Computed values

With PBEsol on r2SCAN geometries, we obtain for aluminum impurity atoms dissolved in cubic HfN in No. 225 (element-rich limits at μ$_{i}$ = μ$_{i}$(pure element) or where a vacancy formation energy reaches zero, other compounds neglected) (remark: the same calculation in r2SCAN missed its lab check) an activation energy for Hf-vacancy-mediated diffusion at equilibrium under Hf-rich conditions, referenced to the most stable site of 6.11 eV, an activation energy for N-vacancy-mediated diffusion at equilibrium under Hf-rich conditions, referenced to the most stable site of 5.89 eV, an activation energy for Hf-vacancy-mediated diffusion at equilibrium under N-rich conditions, referenced to the most stable site of 4.21 eV and an activation energy for N-vacancy-mediated diffusion at equilibrium under N-rich conditions, referenced to the most stable site of 11.58 eV.